First-principles data

1. cubic Li1 Pt2 Zn1 in #225, pair: Li Zn: PET-MAD scaled to r2SCAN, in a cluster expansion on structures that the potential relaxed and DFT didn't order–disorder transition temperature from an MLIP-based cluster expansion scaled to DFT 561 K, onset temperature of the fully disordered phase (DFT-scaled ML-potential cluster expansion) 602 K, antisite concentration at 1000 K from a DFT-scaled cluster expansion of a machine-learned potential 50 %, ordering energy ΔE_ord (CE of a machine-learned interatomic potential, with scaling to DFT) 22 meV/atom
2. α-sodium antimony disulfide, pair: Na Sb: PET-MAD scaled to r2SCAN+rVV10, in a cluster expansion on structures that the potential relaxed and DFT didn't order–disorder transition temperature from an MLIP-based cluster expansion scaled to DFT 983 K, onset temperature of the fully disordered phase (DFT-scaled ML-potential cluster expansion) 1000 K, antisite concentration at 1000 K from a DFT-scaled cluster expansion of a machine-learned potential 41.6 %, ordering energy ΔE_ord (CE of a machine-learned interatomic potential, with scaling to DFT) 32 meV/atom
3. trigonal Al3 Cu1 Ni1 in #156, pair: Cu Ni: PET-OMATPES scaled to r2SCAN, in a cluster expansion on structures that the potential relaxed and DFT didn't order–disorder transition temperature from an MLIP-based cluster expansion scaled to DFT 210 K, onset temperature of the fully disordered phase (DFT-scaled ML-potential cluster expansion) 220 K, antisite concentration at 1000 K from a DFT-scaled cluster expansion of a machine-learned potential 50 %, ordering energy ΔE_ord (CE of a machine-learned interatomic potential, with scaling to DFT) 6 meV/atom